Calculated properties

- BaAg$_{2}$ [P6/mmm], (11-20) slab, 14.4 Å thin film: LDA (remark: doubtful: it includes the strain energy of another functional's geometry) specific surface energy 0.76 J/m²
- Ba$_{2}$TeH$_{2}$ [I4/mmm], (101) slab, 12.4 Å thin film: r²SCAN specific surface energy 0.53 J/m²
- MgCdS$_{2}$ [Pna2$_{1}$], (010) slab, 12.2 Å thin film: WC (remark: doubtful: it includes the strain energy of another functional's geometry) specific surface energy 0.48 J/m²
- FePtNi2 [I-4m2], (100) surface, 7.3 Å film: r²SCAN specific surface energy 2.40 J/m²
- TaCo [Cmcm], (010) slab, 12.4 Å thin film: EAM (force field) specific surface energy 2.18 J/m²
- Rh$_{3}$Pt [P4/mmm], (110) slab, 3.8 Å thin film: PET-OMat-S (machine-learned potential) specific surface energy 2.25 J/m²
- Ta$_{3}$WC$_{3}$ [R3m], (11-20) slab, 4.6 Å thin film: PBEsol specific surface energy 3.46 J/m²
- matlockite-type CeOCl, (100) slab, 6.0 Å thin film: PBEsol+SOC specific surface energy 0.82 J/m²
- TiCo$_{8}$ [I4/mmm], (101) slab, 9.5 Å thin film: r²SCAN (remark: doubtful) specific surface energy 2.60 J/m²
- Pt2NiAgAl6 [P3m1], (11-20) surface, 4.2 Å film: HSE06 (remark: doubtful: it includes the strain energy of another functional's geometry) specific surface energy 1.42 J/m²
- HfTi2SiO8 [Imm2], (100) surface, 9.6 Å film: TM (remark: doubtful: it includes the strain energy of another functional's geometry) specific surface energy 1.09 J/m²
- MgNbRuAl [F-43m], (110) surface, 13.3 Å film: WC (remark: doubtful: it includes the strain energy of another functional's geometry) specific surface energy 2.08 J/m²
- Mg5Cu4Zn [P4/mmm], (101) surface, 9.2 Å film: r²SCAN specific surface energy 1.24 J/m²
- Ge$_{2}$Te$_{3}$ [R-3m], (11-20) slab, 6.1 Å thin film: WC (remark: doubtful: it includes the strain energy of another functional's geometry) specific surface energy 0.44 J/m²
- KSnH [Ama2], (100) slab, 14.0 Å thin film: r²SCAN specific surface energy 0.48 J/m²
- K$_{2}$MgGeSe$_{4}$ [I-42m], (001) slab, 10.0 Å thin film: WC (remark: doubtful: it includes the strain energy of another functional's geometry) specific surface energy 0.77 J/m²
- NaInSi$_{2}$O$_{6}$ pyroxene, (001) slab, 5.1 Å thin film: SevenNet-0+D3(BJ) (machine-learned potential) specific surface energy 1.37 J/m²
- VCoPtPd [I-4m2], (100) slab, 7.5 Å thin film: r²SCAN (remark: doubtful: it includes the strain energy of another functional's geometry) specific surface energy 2.51 J/m²
- Cd2Zn3S5 [C2], (100) surface, 17.6 Å film: PBEsol specific surface energy 0.89 J/m²
- Sc$_{2}$HfCu [P4/mmm], (110) slab, 8.9 Å thin film: PBEsol specific surface energy 1.43 J/m²
- Zr4RuRh [P4/mmm], (101) surface, 9.4 Å film: HSE06 (remark: doubtful: it includes the strain energy of another functional's geometry) specific surface energy 2.07 J/m²
- B2 PtAl, (110) slab, 10.8 Å thin film: PBEsol specific surface energy 1.18 J/m²
- Ru2PtNiAl4 [P4/mmm], (110) surface, 6.4 Å film: HSE06 (remark: doubtful: it includes the strain energy of another functional's geometry) specific surface energy 2.12 J/m²
- Ag$_{5}$Sn [Cmmm], (010) slab, 12.1 Å thin film: PBEsol specific surface energy 1.20 J/m²
- AgHg$_{2}$InS$_{4}$ [Cm], (010) slab, 10.3 Å thin film: LDA (remark: doubtful: it includes the strain energy of another functional's geometry) specific surface energy 0.41 J/m²
- Zr2N2O [I4/mmm], (101) surface, 7.5 Å film: r²SCAN+D3(BJ)-ATM+SOC (remark: doubtful: it includes the strain energy of another functional's geometry) specific surface energy 1.15 J/m²
- WRu$_{3}$ [I4/mmm], (100) slab, 5.7 Å thin film: MACE-MPA-0 (machine-learned potential) specific surface energy 3.03 J/m²
- K$_{3}$InBr$_{4}$ [I4/mmm], (100) slab, 16.3 Å thin film: r²SCAN specific surface energy 0.11 J/m²
- FePd3Cu [Cmcm], (001) surface, 7.7 Å film: PBEsol specific surface energy 2.01 J/m²
- Ag$_{3}$Sn [I4/mmm], (100) slab, 6.3 Å thin film: MS0 (remark: doubtful: it includes the strain energy of another functional's geometry) specific surface energy 0.86 J/m²
- CrNbCN [R3m], (11-20) surface, 7.6 Å film: HSE12s (remark: doubtful: it includes the strain energy of another functional's geometry) specific surface energy 4.00 J/m²
- Ca$_{3}$W$_{2}$N$_{6}$ [I4/mmm], (101) slab, 3.8 Å thin film: r²SCAN specific surface energy 0.97 J/m²